Computed values

| formula | case | functional | remark | result |
|---|---|---|---|---|
| amorphous InGaZnO4 | Ga atom (bonded to 4 O; to 5 O without the defect; 2.75 Å from the defect) at interstitial H (charge +1; as a hydroxyl; nearest metals Zn at 2.2 Å, Ga at 2.4 Å, In at 2.7 Å, Ga at 2.8 Å and In at 2.9 Å) | HSE06 on r²SCAN geometries | such values missed their lab check; a learned potential made the glass | ⁷¹Ga quadrupole coupling constant (C_Q) -22.4 MHz |
| am-Ga2O3 | Ga atom (neighbours O at 1.81, 1.85, 1.88 and 1.89 Å; nearest metal Ga at 3.00 Å; 2.45 Å from the defect) at an O vacancy (charge +2; the missing O was bonded to 2 Ga; nearest metals Ga at 2.4 Å, Ga at 2.7 Å, Ga at 3.0 Å, Ga at 3.3 Å and Ga at 3.5 Å) | HSE06 on r²SCAN geometries | such values missed their lab check; a learned potential made the glass | ⁷¹Ga quadrupole coupling constant (C_Q) -21.6 MHz; asymmetry parameter of the nuclear quadrupole interaction 0.45 |